When TiSi4TaC6 (P3m1) (+1.2% biaxial strain in the (10-10) plane) is calculated with N12, the strain energy is 4.379 meV per atom and the mean in-plane stress (negative in compression) is 5.382 GPa. We ran PET-OMat-S (machine-learned potential) on Ta3NbPd8 (C2/m) (remark: without LO-TO splitting) and found that its highest optical phonon frequency at Γ is 206 cm-1. When LiAlO2 (R-3m) is calculated with DD-RSH-CAM, the computed band gap is 7.6 eV. When KCdYF6 (P312) is calculated with PBEsol, the bulk modulus is 26 GPa.